DFT results

| formula | theory | remark | result |
|---|---|---|---|
| CH3CCH2* → CH3CCH* + H* on C49 TiSi2(021) (Si-terminated, a < c < b setting) | optB88-vdW//rev-vdW-DF2 | the same calculation in rev-vdW-DF2 missed its lab check | activation barrier from the adsorbed reactant 0.62 eV |
| surface decomposition of MoOCl4* to MoOCl3* + Cl* on the Si termination of Mo3Si(110) | rev-vdW-DF2 | this method missed its lab check | activation barrier from the adsorbed reactant 0.08 eV; energy of the transition state relative to the gas-phase reactant -3.41 eV |